Simulation summary

## AgHf2N3 [R-3m], (11-20) surface, 9.8 Å film
PET-OMAD-S (machine-learned potential) results
surface energy σ: 1.83 J/m^2

## GaPbY [#189], (10-10) surface, 6.6 Å thin film
LDA results
remark: doubtful: it includes the strain energy of another functional's geometry
surface energy σ: 1.00 J/m^2

## L12 TiZn3 [Pm-3m], (111) surface, 4.5 Å film
PBE results
remark: doubtful: it includes the strain energy of another functional's geometry
surface energy σ: 1.15 J/m^2

## ordered GaAs0.5P0.5 [#8], (010) surface, 17.6 Å thin film
PET-OMAD-S (machine-learned potential) results
surface energy σ: 0.69 J/m^2